Q: What does DFT (PBEsol) give for Cu2ZnZrSe4 (I-42m, No. 121)?
A: The average volume per atom is 22.5 Å³ per atom.

Task: estimate the hybrid DFT (HSE06) result for TaCuGe2 (P4/nmm, No. 129).
Answer: average volume per atom 15.1 Å³ per atom

Q: What does OFR2 give for InGaAl2N3As (Pm, No. 6)?
A: The average volume per atom is 14.3 Å³ per atom.

Task: estimate the SOGGA result for Al4Sb3As (R-3m, No. 166).
Answer: average volume per atom 21.5 Å³ per atom